First-principles data

| crystal | system | functional | remark | passivation reaction energy (negative if exothermic) exchanging atoms with black P and Si (Fermi level at mid-gap of Si0.75Ge0.25) [eV] |
|---|---|---|---|---|
| a Si dangling bond (backed by two Si and one O) with P in place of the Si near the interface of SiO2 on Si0.75Ge0.25(001) strained to Si | 0.8 Å into the Si0.75Ge0.25 from interface 2 | HISS | one site in one model; not checked against measurements | -0.20 |